DFT results

| crystal | space group | system | method | lowest zone-centre optic mode frequency (negative when imaginary) [1/cm] |
|---|---|---|---|---|
| Pt3Nb | #221 | on the lattice of NbRh3 | r2SCAN | 130.2 |
| CuAuO2 | R-3m | - | r2SCAN | -38.79 |
| Ti2Bi | I4/mmm | +3% biaxial strain in the (100) plane | PET-OMat-S (machine-learned potential) | 55.87 |
| CdI2-type TiTe2 | - | +1.5% uniaxial strain along [1-100], other dimensions held | HSE06+D3(BJ) | 112.0 |